Simulation summary

| Formula | Space group | Theory | Remark | Electron effective mass [m_0] |
|---|---|---|---|---|
| MgBeSi₂P₄ | I4̄ | PBEsol | - | 0.42 |
| RbCdSbF₆ | P312 | r2SCAN+D3(BJ)-ATM | - | 1.08 |
| CaYAgS₃ | C2/m | r2SCAN+D3(BJ)-ATM | - | 0.43 |
| InAl₂NP₂ | Imm2 | LAK | - | 0.22 |
| Hf₂ZrS₄Se₂ | P3m1 | TASK | - | 0.65 |
| ordered Cs₁.₅Rb₀.₅AuP | Pm | LDA | - | 0.31 |
| ordered Rb₀.₈Li₀.₂I | R3̄m | PBEsol | - | 0.31 |
| Cs₂Rb₂Au₂HCl | P2/m | PBEsol | - | 0.67 |
| K₃AuC₄N₄ | R3c | r²SCAN | - | 4.08 |
| Na2ThSnS4 | P2/m | vdW-DF-cx | - | 0.99 |
| KPN2 | Fd-3m | vdW-DF-cx | - | 0.52 |
| AlNbO₄ | F4̄3m | r2SCAN-L | - | 2.57 |
| CoPb₂I₆ | C2/m | rVV10 | - | 7.08 |
| CaBeGe | F4̄3m | r²SCAN | - | 0.39 |
| TaGaSeCl₄ | C2 | rVV10 | doubtful | 1.96 |
| Mg₂Hg₄SeS₅ | Cm | PBEsol | doubtful: it relaxed to a cell whose proportions differ from the given one's by over 8% | 0.07 |
| Lu₅YO₉ | P31m | r²SCAN | - | 0.44 |
| ordered Mg₀.₅Hg₀.₅O | R3̄m | SCAN+rVV10 | - | 0.41 |
| ordered AlP₀.₅As₀.₃₇₅Sb₀.₁₂₅ | P3m1 | r2SCAN+rVV10 | - | 0.39 |
| Ba₂CaSe₃ | P3̄m1 | PBEsol | - | 0.39 |
| B₅P₂AsBi₂ | C2 | PBEsol | doubtful | 0.28 |
| ordered MgSnP₁.₅As₀.₅ | C2 | PBEsol+D3(BJ) | - | 0.12 |
| PbZn₃TeSSe₂ | Cm | PBEsol | - | 0.23 |
| LiCuInAlS₄ | I4̄ | PBEsol | - | 0.24 |
| CaCdO₂ | R3̄m | PBEsol | - | 0.28 |
| YAlCO | P6₃mc | HSE06 | - | 0.47 |
| CdBe3Se3Te | R3m | mTASK | - | 0.28 |
| Hf₂SnPtSe₈ | P3m1 | EV93 | - | 0.48 |
| Ba₃Sc₂WO₉ | P3̄m1 | LDA | - | 0.72 |
| KPbF₃ | Pmmn | rev-vdW-DF2 | doubtful | 0.82 |
| YPb₂NbO₆ | C2/m | PBEsol | - | 0.33 |
| Al₄BiAsSb₂ | R3m | r2SCAN+D3(BJ) | - | 0.10 |